{"formula": "interstitial H in amorphous InGaZnO4 of low density (5.53 g/cm³)", "case": "charge -1, as a hydroxyl whose O is bonded to Zn at 1.96 Å, Zn at 2.10 Å, Zn at 2.20 Å, with the next O 2.43 Å from H", "xc": "DFT-r2SCAN", "remark": "a learned potential made the glass; this method's wavenumbers just missed their lab check", "O-H stretching vibration wavenumber without anharmonic correction [1/cm]": 3746, "interatomic distance of the O–H bond [Å]": 0.966, "Bader charge of H [e]": 0.58}